Simulation summary

monoclinic Ag1 C2 O6 Tl2 in C2/m, #12 by r2SCAN → density-of-states mass of conduction electrons 3.3 m₀, conduction-band effective DOS at 300 K 1.5e+20 cm^-3, energy separation to the next conduction band of the same spin 3.30 eV, hole effective mass m_h* 0.54 m₀, density-of-states mass m_d* for holes 4.4 m₀, effective density of states at the valence band edge at 300 K 2.3e+20 cm^-3
monoclinic Ca1 O8 Te3 in C2/c, #15 by r2SCAN → density-of-states mass of conduction electrons 0.59 m₀, conduction-band effective DOS at 300 K 1.1e+19 cm^-3, energy difference between the first and second conduction bands 0.07 eV, hole effective mass m_h* 1.2 m₀, density-of-states mass m_d* for holes 6.0 m₀, effective density of states at the valence band edge at 300 K 3.7e+20 cm^-3
monoclinic Li1 O1 S1 Sc1 in P21/c, #14 by r2SCAN → density-of-states mass of conduction electrons 3.4 m₀, conduction-band effective DOS at 300 K 1.6e+20 cm^-3, energy difference between the first and second conduction bands 0.00 eV, hole effective mass m_h* 1.3 m₀, density-of-states mass m_d* for holes 2.0 m₀, effective density of states at the valence band edge at 300 K 7e+19 cm^-3
monoclinic Ba2 Bi2 O2 Se3 in C2/m, #12 by r2SCAN+rVV10 → density-of-states mass of conduction electrons 1.3 m₀, conduction-band effective DOS at 300 K 3.7e+19 cm^-3, energy difference between the first and second conduction bands 0.73 eV, hole effective mass m_h* 0.56 m₀, density-of-states mass m_d* for holes 0.83 m₀, effective density of states at the valence band edge at 300 K 1.9e+19 cm^-3
orthorhombic Au1 Br2 K5 O2 in Pbam, #55 by r2SCAN+rVV10 → density-of-states mass of conduction electrons 0.92 m₀, conduction-band effective DOS at 300 K 2.2e+19 cm^-3, energy difference between the first and second conduction bands 0.26 eV, hole effective mass m_h* 6.0 m₀, density-of-states mass m_d* for holes 13 m₀, effective density of states at the valence band edge at 300 K 1.1e+21 cm^-3
monoclinic H1 O1 Se1 Y1 in P21/m, #11 by r2SCAN → density-of-states mass of conduction electrons 2.3 m₀, conduction-band effective DOS at 300 K 8.8e+19 cm^-3, energy difference between the first and second conduction bands 0.42 eV, hole effective mass m_h* 0.82 m₀, density-of-states mass m_d* for holes 1.9 m₀, effective density of states at the valence band edge at 300 K 6.7e+19 cm^-3
Co2PaOsO8 in Cmmm by r2SCAN+U → density-of-states mass of conduction electrons 1.9 m₀, conduction-band effective DOS at 300 K 6.3e+19 cm^-3, energy separation to the next conduction band of the same spin 0.19 eV, hole effective mass m_h* 1.3 m₀, density-of-states mass m_d* for holes 4.6 m₀, effective density of states at the valence band edge at 300 K 2.5e+20 cm^-3
α-copper(I) tetrachloroaluminate by r2SCAN → density-of-states mass of conduction electrons 0.42 m₀, conduction-band effective DOS at 300 K 6.8e+18 cm^-3, energy difference between the first and second conduction bands 1.32 eV, hole effective mass m_h* 11 m₀, density-of-states mass m_d* for holes 7.2 m₀, effective density of states at the valence band edge at 300 K 4.9e+20 cm^-3
triclinic F7 O5 V4 in P1, #1 by r2SCAN+U → density-of-states mass of conduction electrons 3.7 m₀, conduction-band effective DOS at 300 K 1.8e+20 cm^-3, energy separation to the next conduction band of the same spin 0.42 eV, hole effective mass m_h* 37 m₀, density-of-states mass m_d* for holes 22 m₀, effective density of states at the valence band edge at 300 K 2.6e+21 cm^-3
cubic Cl6 Cu1 Rb2 Rh1 in Fm-3m, #225 by r2SCAN → density-of-states mass of conduction electrons 1.0 m₀, conduction-band effective DOS at 300 K 2.7e+19 cm^-3, energy difference between the first and second conduction bands 1.79 eV, hole effective mass m_h* 0.69 m₀, density-of-states mass m_d* for holes 6.9 m₀, effective density of states at the valence band edge at 300 K 4.6e+20 cm^-3
tetragonal C8H12O8Si in P-421c, #114 by r2SCAN+rVV10 → density-of-states mass of conduction electrons 4.0 m₀, conduction-band effective DOS at 300 K 2e+20 cm^-3, energy difference between the first and second conduction bands 0.00 eV, hole effective mass m_h* 7.5 m₀, density-of-states mass m_d* for holes 11 m₀, effective density of states at the valence band edge at 300 K 9.7e+20 cm^-3
cubic perovskite CsCaCl3 in Pm-3m by r2SCAN+rVV10 → density-of-states mass of conduction electrons 1.9 m₀, conduction-band effective DOS at 300 K 6.4e+19 cm^-3, energy difference between the first and second conduction bands 0.00 eV, hole effective mass m_h* 2.4 m₀, density-of-states mass m_d* for holes 8.7 m₀, effective density of states at the valence band edge at 300 K 6.5e+20 cm^-3